{"compound": "gas-phase dissociative ionization e⁻ + nPrNH2 → CH3CH2CHNH2 + H⁺ + 2 e⁻", "system": "parent molecule: propylamine", "method": "CCSD(T)//ωB97X-D3(BJ)", "0 K thermochemical threshold energy [eV]": 17.51}